[r2SCAN+rVV10 shifted to the HSE06 gap] C₁₃H₉CoNO₅ (Imma): long-wavelength refractive index = 1.74, ε_inf = 3.02, refractive index at a wavelength of 589 nm = 1.79, long-wavelength Δn = 0.115, birefringence at 589 nm = 0.128, Abbe number = 17
[r²SCAN] CaIrZn (C2/m): heat of formation = -0.45 eV/atom